A neutral vacant Cl site (Va_{Cl}) in vanadium(III) chloride in P-31m (in the vanadium-rich limit, using a cell of 24 atoms) was studied in rVV10, where its formation energy equals 0.64 eV.
A neutral vacant P site (Va_{P}) (site 2 of 3) in In2PAs in Pmm2 (pure-element reservoirs, 32-atom supercell) was studied in DFT-HSE06 (remark: doubtful: it includes the strain energy of another functional's geometry), where its formation energy equals 2.90 eV.
Within DFT-HSE06, a neutral Ti-on-Nb antisite defect (Ti_{Nb}) in Ti2NbHf2C5 in R-3m (pure-element reservoirs, 40-atom supercell) (remark: doubtful: it includes the strain energy of another functional's geometry) is found to have a formation energy of -0.49 eV.
A neutral In-on-Sb antisite defect (In_{Sb}) (site 1 of 4) in AlIn5As2Sb4 in Pm (pure-element reservoirs, 24-atom supercell) was studied in DFT (LDA) (remark: doubtful: it includes the strain energy of another functional's geometry), where its formation energy equals 1.37 eV.
A neutral In-on-Al antisite (site 1 of 3) in In3GaAl3P7 in Imm2 (28-atom cell, from the pure elements) was studied in DFT-HSE06 (remark: doubtful: it includes the strain energy of another functional's geometry), where its formation energy equals 0.79 eV.
A neutral vacant As site (Va_{As}) (site 1 of 2) in lithium monoarsenide in P2_1/c (in the lithium-rich limit, using a cell of 32 atoms) was studied in optB86b-vdW (remark: doubtful: it includes the strain energy of another functional's geometry), where its formation energy equals 0.10 eV.
Within DFT-r2SCAN, a neutral vacant K site (Va_{K}) in RuTiK2O6 in Fm-3m (pure-element reservoirs, 40-atom supercell) is found to have a formation energy of 4.23 eV.
Within SevenNet-l3i5 (machine-learned potential), a neutral vacant Rh site (Va_{Rh}) in Cu4Rh in I4/m (in the rhodium-rich limit, using a cell of 30 atoms) is found to have a formation energy of 1.03 eV.
A neutral vacant W site (Va_{W}) (next to 4 Ge and 6 Si) in Mo2W2GeSi7 in P4mm (pure-element reservoirs, 48-atom supercell) was studied in optPBE-vdW (remark: doubtful: it includes the strain energy of another functional's geometry), where its formation energy equals 2.51 eV.
Within DFT-r2SCAN, a neutral W vacancy in WRh5 in P-62m (36-atom cell, W-rich) is found to have a formation energy of 3.38 eV.
Neutral interstitial Li (Li_{i}) in AlGa2InAs4 in I-42m (pure-element reservoirs, 32-atom supercell) was studied in DFT-r2SCAN, where its formation energy equals 0.29 eV.
Within DFT (LDA), neutral interstitial Mo (Mo_{i}) in Mo3WSe8 in Imm2 (pure-element reservoirs, 24-atom supercell) (remark: doubtful: it includes the strain energy of another functional's geometry) is found to have a formation energy of 2.79 eV.
A neutral Au-on-Al antisite defect (Au_{Al}) in AlAu2Hf3 in Fd-3m (pure-element reservoirs, 24-atom supercell) was studied in DFT-HSE06 (remark: doubtful: it includes the strain energy of another functional's geometry), where its formation energy equals 0.97 eV.
A neutral Ag vacancy (site 1 of 2) in AuAg4Al in Cmmm (36-atom cell, from the pure elements) was studied in DFT-HSE06 (remark: doubtful: it includes the strain energy of another functional's geometry), where its formation energy equals 0.67 eV.
A neutral vacant Ca site (Va_{Ca}) in RhCaGeSi2 in I4mm (pure-element reservoirs, 25-atom supercell) was studied in DFT-PBEsol, where its formation energy equals 3.52 eV.
A neutral Mg-on-In antisite defect (Mg_{In}) in InIr2Mg in Fm-3m (pure-element reservoirs, 32-atom supercell) was studied in BEEF-vdW (remark: doubtful), where its formation energy equals -0.25 eV.